{"formula": "YbRh2Ge2", "sg": "P4/nmm", "xc": "PBEsol", "cell volume per atom [Å³/atom]": 17.3}
{"formula": "Rb3MnRh2Hf4O14", "sg": "P-1", "xc": "r2SCAN", "bulk elastic modulus [GPa]": 63}
{"formula": "Ca2LaGeS4Cl3 (110) surface", "sg": "Cmc21", "xc": "r2SCAN", "valence band maximum below the vacuum level [eV]": 6.56}
{"formula": "Mo2TcSi", "sg": "P42/n", "xc": "PBEsol", "magnetization M [μB/atom]": 0.00}
{"formula": "KZr3N4", "sg": "R-3m", "xc": "r2SCAN", "bulk elastic modulus [GPa]": 156}
{"formula": "TiS5", "sg": "Cmcm", "xc": "r2SCAN+D4", "cell volume per atom [Å³/atom]": 20.4}
{"formula": "Cs9PTe3", "sg": "Pm-3m", "xc": "r2SCAN+rVV10", "magnetization M [μB/atom]": 0.00}
{"formula": "Hf15OsO32", "sg": "P1", "xc": "the study of doping limits (r2SCAN, against HSE06's band edges)", "n-type doping limit below the CBM [eV]": 1.24}
{"formula": "Ti13Ir4Pd15N6", "sg": "Pm-3m", "xc": "PBEsol", "cell volume per atom [Å³/atom]": 13.0}
{"formula": "OsBeSi", "sg": "I4mm", "xc": "a learned potential, on a structure that the potential relaxed and DFT didn't", "equilibrium volume V0 from ML force field relaxation only (no DFT relaxation) [Å³/atom]": 11.22, "E_f (MLIP energy and geometry, not DFT-relaxed) [eV per atom]": -0.475, "ML-potential decomposition energy (negative if stable, structure relaxed by the potential and not by DFT) [meV per atom]": 6}
{"formula": "NbRh3Ga2 (001) surface", "sg": "P4/nmm", "case": "sites: 2", "xc": "the study of adsorption in the RPA (on RPBE's orbitals and structures)", "ΔE_RPA (top − best non-top site) for H adsorption [eV]": 0.14}
{"formula": "Ta19Pt3Zn8 (201) surface", "sg": "Cm", "xc": "r2SCAN", "surface formation energy [J/m2]": 2.42}
{"formula": "K2In3Sn2B4N4", "sg": "P-6m2", "xc": "r2SCAN", "magnetization M [μB/atom]": 0.00}
{"formula": "ZrNiGe", "sg": "P-62m", "xc": "r2SCAN+rVV10", "E_form [eV per atom]": -0.78}
{"formula": "TiGeTe", "sg": "P4/nmm", "xc": "r2SCAN", "E_form [eV per atom]": -0.62}
{"formula": "ZrNbSi3Se", "sg": "Cmcm", "xc": "r2SCAN", "magnetization M [μB/atom]": 0.00}